First-principles data

Crystal	Symmetry	Case	Functional	Remark	Maximum displacement of a host atom from its unrelaxed position [Å]
Li2MnO6Te	C2	neutral O monovacancy (site 3 of 3), 30 atoms/cell	r²SCAN	doubtful: a reported test of magnetic order or of stability may not show what is said of it	1.567
Cu3O4Y	Pm-3n	neutral O interstitial, 32 atoms/cell	r²SCAN	-	0.398
AgIn2	Fm-3m	neutral O in an interstitial position, 24 atoms/cell	r²SCAN	-	0.596
Mg5Ag6Al	C2/m	neutral Al-on-Ag antisite (next to 6 Ag, 1 Al and 7 Mg), 24-atom cell	r²SCAN	-	0.075
Au3Cu13	Amm2	neutral B in an interstitial position, 32 atoms/cell	r²SCAN	-	0.266
Ag5Cu	P4/mmm	neutral Ag interstitial, 24 atoms/cell	r²SCAN	-	2.698
Br2V	P-3m1	neutral Br interstitial, 27 atoms/cell	r2SCAN+D3(BJ)	not the ground state	0.974
BiLuO6Sr2	C2/m	neutral Sr interstitial, 30 atoms/cell	r²SCAN	-	1.233
ordered K1.5Na0.5CuAs	Pm	neutral As interstitial, 32 atoms/cell	r²SCAN	-	1.864
ordered Cs1.5Na1.5As	R-3m	neutral Na monovacancy, 32 atoms/cell	r²SCAN	-	0.493
F6Fr2Nb	P-3m1	neutral Fr interstitial, 27 atoms/cell	PBEsol	-	1.151
BBe2F2H4NO3	R3	neutral Be interstitial, 52 atoms/cell	r2SCAN+D3(BJ)	-	2.245
O3SiSn	R-3	neutral Sn interstitial, 30 atoms/cell	r²SCAN	-	1.981
AlCuGe	F-43m	neutral Al interstitial, 24 atoms/cell	r²SCAN	-	0.132
WTiSn2S8	C2/m	neutral S interstitial, 24-atom cell	r²SCAN	doubtful: the cell's symmetry or starting geometry may have kept it from a lower structure	0.482
NaSrRhF6	P312	neutral O interstitial, 27-atom cell	HSE06	-	1.441
Nb2Rh9Sc	P4/mmm	neutral N in an interstitial position, 48 atoms/cell	r²SCAN	-	0.090
B2MnMo4Si	Fmmm	neutral B interstitial, 32 atoms/cell	PBEsol	not the ground state	0.354
CdGeO4Zn	I212121	neutral Ge interstitial, 28 atoms/cell	r²SCAN	-	1.525
Fe15Pd	Pm-3m	neutral Fe monovacancy (site 4 of 4), 32 atoms/cell	r²SCAN	-	0.115
Ga5N3P2	R3m	neutral P-on-Ga antisite (site 3 of 5), 30 atoms/cell	r²SCAN	-	0.437
CoNi7	P-6m2	neutral B in an interstitial position, 24 atoms/cell	r²SCAN	-	0.160
Al2C2La	P-3m1	neutral C interstitial, 30 atoms/cell	r²SCAN	-	0.480
Y4PtGa3	P1	neutral Pt interstitial, 32-atom cell	r²SCAN	-	0.267
ordered ZnS0.5Se0.25Te0.25	I-4	neutral Li in an interstitial position, 32 atoms/cell	r²SCAN	-	0.167
Mg2N4SiTi	Pmn21	neutral He in an interstitial position, 32 atoms/cell	r²SCAN	-	0.039
CoSbZn	F-43m	neutral Sb interstitial, 24 atoms/cell	r²SCAN	-	2.651
Co3Mo4	Cmmm	neutral C in an interstitial position, 28 atoms/cell	r²SCAN	-	0.493
Ga2La4Ru	P1	neutral Ru-on-La antisite (site 4 of 8), 28 atoms/cell	PBEsol	doubtful: a reported test of magnetic order or of stability may not show what is said of it	1.882
C2GaSnZr4	P-6m2	neutral Zr-on-Ga antisite, 32 atoms/cell	r²SCAN	-	0.187
ordered TiSnS0.5Se3.5	P3m1	neutral Se interstitial, 36 atoms/cell	r2SCAN+D3(BJ)	doubtful: the cells may differ in a second way, such as a distortion that only some of them made, so their differences needn't come from the stated change	2.174
Al4Ga2N3P3	Cm	neutral P-on-Ga antisite (4-fold site), 24 atoms/cell	r²SCAN	-	0.691